At the ωB97M-V/SMD//B3LYP-D4 level, the second TS in the H3O⁺-mediated acidic hydrolysis of the Si-O linkage of SiF3-OSi(OH)3, a SiO2 cluster, in water (no further explicit waters, etchant at 1 mol/L, associative path; at this point: Si-O breaks and H transfer) shows a WBI of the Si–O bond to the leaving group of 0.26, an intrinsic atomic orbital (IAO) charge on the Si center of 2.12 e and a leaving O atom charge (IAO) of -0.84 e.

According to ωB97M-V/SMD//B3LYP-D4, the first intermediate in the aqueous cleavage of the Si-O bond of Si(OSiH3)2(O⁻)-OSiH3 (a cluster model of SiO2 in an alkali) by HF with H3O⁺ (3 further explicit waters, etchant at 1 mol/L, its parts already together, associative path; at this point: adduct) has a WBI of the Si–O bond to the leaving group of 0.52, an intrinsic atomic orbital (IAO) charge on the Si center of 1.89 e, a leaving O atom charge (IAO) of -0.98 e and a new-bond Si–F Wiberg index of 0.46.

According to ωB97M-V/SMD//B3LYP-D4, the third transition state in the aqueous cleavage of the Si-O bond of Si(OH)3-OC2H5 (a cluster model of deposited SiO2) by HF (3 further explicit waters, etchant at 1 mol/L, associative path; at this point: Si-O breaks) has a WBI of the Si–O bond to the leaving group of 0.23, an intrinsic atomic orbital (IAO) charge on the Si center of 1.95 e and a leaving O atom charge (IAO) of -0.59 e.

According to ωB97M-V/SMD//B3LYP-D4, the intermediate in the aqueous cleavage of the Si-O bond of Si(OSiH3)2(OH)-OH (a cluster model of SiO2) by water (helped by H3PO4) (3 further explicit waters, etchant at 1 mol/L, associative path; at this point: adduct) has a WBI of the Si–O bond to the leaving group of 0.72, an intrinsic atomic orbital (IAO) charge on the Si center of 1.88 e and a leaving O atom charge (IAO) of -0.88 e.